DFT results

L21 Ni₂ZrAl
functional: RPBE
remark: not checked against measurements; the lattice has imaginary phonons at 295 K in one or more functionals
Fermi surface area summed over both spins: 31.4 Å⁻²
mean Fermi velocity: 3.76 ×10⁵ m/s
density of states at the Fermi level: 0.837 states/(eV atom)

Pt5AgSi (P4/mmm)
functional: DFT (PBEsol)
remark: not checked against measurements
Fermi surface area summed over both spins: 37.7 Å⁻²
mean Fermi velocity: 5.84 ×10⁵ m/s
density of states at the Fermi level: 0.761 states/(eV atom)

ZrCuGa (P63/mmc)
functional: RPBE
remark: not checked against measurements; the lattice has imaginary phonons at 295 K in one or more functionals
Fermi surface area summed over both spins: 28.5 Å⁻²
mean Fermi velocity: 3.87 ×10⁵ m/s
density of states at the Fermi level: 0.931 states/(eV atom)

ε-NiIn (No. 191)
functional: r2SCAN meta-GGA
remark: not checked against measurements
Fermi surface area summed over both spins: 23.0 Å⁻²
mean Fermi velocity: 7.25 ×10⁵ m/s
density of states at the Fermi level: 0.410 states/(eV atom)

D022 titanium trialuminide, D022 structure
functional: r2SCAN meta-GGA
remark: not checked against measurements
Fermi surface area summed over both spins: 21.4 Å⁻²
mean Fermi velocity: 5.70 ×10⁵ m/s
density of states at the Fermi level: 0.394 states/(eV atom)

cubic LiRuGa₂ (No. 225)
functional: r2SCAN meta-GGA
remark: not checked against measurements
Fermi surface area summed over both spins: 34.8 Å⁻²
mean Fermi velocity: 8.07 ×10⁵ m/s
density of states at the Fermi level: 0.390 states/(eV atom)

D022 tantalum trialuminide, D022 structure
functional: DFT (PBEsol)
remark: not checked against measurements
Fermi surface area summed over both spins: 5.69 Å⁻²
mean Fermi velocity: 4.48 ×10⁵ m/s
density of states at the Fermi level: 0.198 states/(eV atom)

orthorhombic TiNi₂Cu (No. 59), with the a axis shorter than b
functional: RPBE
remark: not checked against measurements
Fermi surface area summed over both spins: 25.7 Å⁻²
mean Fermi velocity: 3.96 ×10⁵ m/s
density of states at the Fermi level: 0.575 states/(eV atom)